Simulation summary

Ru$_7$Ni [P2/m] (at the lattice parameters of Fe$_7$Ni) was studied in HSE12s, where its density of states within about 0.2 eV of the Fermi energy equals 0.776 states/eV per atom.
Within DFT (PBEsol), Ba$_4$MgO$_5$ [I4/m] (remark: doubtful) is found to have a CBM effective mass of 0.70 m₀.
Sc$_2$FeTl$_4$Sn$_2$ [I4/mmm] was studied in PBEsol+SOC, where its net magnetic moment μ equals 0.1 Bohr magnetons per atom.
Within PET-OMat-S (machine-learned potential), Ti$_4$NbMo$_5$ [P4/mmm] is found to have a polycrystalline shear modulus in the Voigt-Reuss-Hill approximation of 8.60 GPa, a modulus of elasticity (Hill average) of 25.37 GPa, an elastic constant C$_{11}$ of 222.2 GPa, an elastic constant C$_{12}$ of 144.6 GPa, an elastic constant C$_{13}$ of 151.3 GPa and an elastic constant C$_{33}$ of 216.3 GPa.